We ran PBEsol on TiBeCTe (R3m, #160) and found that its volume per atom is 15.0 Å3/atom.
We ran PBEsol on the (010) surface plane of PtIrGeSi (P2_1/m, #11) (3.6 Å slab) and found that its workfunction is 4.66 eV.
When a 2D form of ordered In0.5Ga0.5Se (P-3m1, #164) (2-layer-thick film) is calculated with PBEsol+D3(BJ) (remark: doubtful), the ionisation energy is 5.80 eV.
When ordered W0.5Mo0.5SSe (Cm, #8) is calculated with GLLB-SC (remark: doubtful), the average electron effective mass is 0.62 m_e.
We ran LDA on the (100) surface plane of InSc2YN4 (I4/mmm, #139) (7.0 Å slab) and found that its E_vac − E_CBM is 3.15 eV.
When a substitutional Cd impurity at the Cu site (Cd_Cu) in GaCuI4 (I-4, #82) (1-in-5 replacement) is calculated with PBEsol (remark: doubtful), the lattice volume change on a per-atom basis is 0.542 %.
When NbW3 (Cmmm) is calculated with PBEsol, the lowest zone-center optical phonon frequency (negative if imaginary) is 95.58 cm⁻¹.
When GeSb2Te4 (GST124) (R3m, #160) is calculated with HSE06, the calculated smallest valence-to-conduction band gap at the same k-point is 0.424 eV.
When a (100) film of Ta4NbC5 (about 9 Å thick ({211} on the underlying cubic axes), with W for the outermost Ta) is calculated with PBEsol, the density of electronic states g(E) within roughly 0.2 eV on either side of the Fermi level is 0.409 states/eV per atom.
We ran r²SCAN on Fe substituting for Mo in MoNbTe4 (P-6m2) (1 in 4) and found that its density of electronic states g(E) within roughly 0.4 eV on either side of the Fermi level is 0.524 states/eV per atom, its degree of spin polarisation around E_F is 19.80 %, its net spin magnetisation per cell is 1.712 μ_B and its highest spin magnetic moment among all atomic sites is 2.761 μ_B.
When CaMgSi2O6 (calcium magnesium metasilicate) (R-3, #148) is calculated with PBE+D4 (remark: doubtful), the hole effective mass (harmonic mean over directions) is 5.001 m_e.
We ran r²SCAN on the (010) surface plane of marcasite-type iron diphosphide (11.3 Å slab) (remark: doubtful) and found that its ionisation energy is 5.46 eV.
When a (001) film of AgCl (about 11 Å thick) is calculated with SCAN, the ionisation energy is 5.81 eV.
We ran r²SCAN on the (010) surface plane of Sr3As4 (Fdd2, #43) (4.4 Å slab) and found that its ionisation energy is 3.48 eV.
When the (110) surface plane of AlZnPd (F-43m, #216) (6.2 Å slab) is calculated with PBEsol, the workfunction is 4.29 eV.
When InSb (indium antimonide) is calculated with PBE, the cell parameter a is 6.641 Å. Experiment gives it a = 6.479 Å (zincblende).